{"formula": "orthorhombic Nb2Pd", "sg": "Fmmm", "case": "(100) in-plane biaxial strain of -0.5%", "xc": "PBEsol+DMFT", "long-time d-shell moment in the paramagnet (maximum over sites) [Bohr magnetons]": 0.086, "largest instantaneous d-shell magnetic moment [Bohr magnetons]": 1.744, "quasiparticle mass enhancement": 1.107}
{"formula": "rhombohedral Li2HfCl6", "sg": "R-3", "xc": "rev-vdW-DF2", "volume [Å³/atom]": 22.2}
{"formula": "orthorhombic Cs2TiSe3", "sg": "Cmcm", "case": "(010) plane strained biaxially by +2%, remaining dimensions unchanged", "xc": "r2SCAN", "calculated bandgap energy [eV]": 1.37}
{"formula": "cubic RbKNaBi", "sg": "F-43m", "xc": "HSE06", "volume [Å³/atom]": 36.6}
{"formula": "monoclinic CaZrP2O8", "sg": "C2/m", "xc": "PBEsol", "conduction-band effective mass [m0]": 1.52}
{"formula": "rhombohedral InGa2AlO6", "sg": "R-3", "case": "(0001) in-plane biaxial strain of -0.75%", "xc": "r2SCAN+D3(BJ)-ATM", "min. optical phonon freq. at Γ (imag. as negative) [1/cm]": 115.9, "average high-frequency dielectric constant": 3.682, "directionally averaged long-wavelength refractive index": 1.919, "linear birefringence (e-ray index minus o-ray index)": -0.145}
{"formula": "orthorhombic V3Cr", "sg": "Immm", "xc": "MS-PBEl", "mean density of states in a window of roughly ±0.2 eV centred on EF [states/eV per atom]": 1.227, "average electron speed at the Fermi level [10⁵ m/s]": 3.265}
{"formula": "trigonal Cd2HgZnS4", "sg": "P3m1", "xc": "HSE06", "unit cell dimension a [Å]": 4.081, "cell length c [Å]": 13.41, "density [g/cm3]": 5.314, "nearest-neighbor distance averaged over all atoms [Å]": 2.475}
{"formula": "YCuIn5", "sg": "P4/mmm", "xc": "r2SCAN", "ρab (phonon-limited, 300 K) [uOhm cm]": 15.17, "c-axis resistivity due to electron-phonon scattering at 300 K [uOhm cm]": 18.29, "EPC constant λ": 0.471, "300 K electron mean free path [nm]": 8.867}
{"formula": "hexagonal Zr3Nb3SiAs2", "sg": "P-62m", "xc": "MS-PBEl", "mean density of states in a window of roughly ±0.2 eV centred on EF [states/eV per atom]": 1.214}
{"formula": "LaFeAl4Ge2", "sg": "R-3m", "xc": "HSE12", "calculated bandgap energy [eV]": 0.00}
{"formula": "hexagonal Ag2ScAlO4", "sg": "P-6m2", "case": "2/2 superlattice", "xc": "PBEsol", "remark": "doubtful", "directionally averaged hole effective mass (harmonic mean) [m0]": 1.471}
{"formula": "tetragonal HfCu5Al4", "sg": "P4/mmm", "xc": "vdW-DF2", "mean density of states in a window of roughly ±0.2 eV centred on EF [states/eV per atom]": 0.417}
{"formula": "monoclinic SrBiBO4", "sg": "C2/m", "xc": "r2SCAN+D3(BJ)-ATM", "remark": "doubtful", "directionally averaged hole effective mass (harmonic mean) [m0]": 4.626}
{"formula": "zinc-blende AlP", "sg": "F-43m", "case": "+3% shear strain between [110] and [001]", "xc": "r2SCAN+D3(BJ)-ATM", "remark": "without LO-TO splitting", "highest phonon wavenumber at q = 0 (without LO–TO splitting) [1/cm]": 448, "observed": "unstrained AlP (zincblende, F-43m): zone-centre TO phonon 54.5 meV"}
{"formula": "monoclinic K2ThCu2S4", "sg": "C2/m", "case": "at a pressure of 3 GPa", "xc": "r2SCAN", "remark": "without LO-TO splitting", "highest phonon wavenumber at q = 0 (without LO–TO splitting) [1/cm]": 325}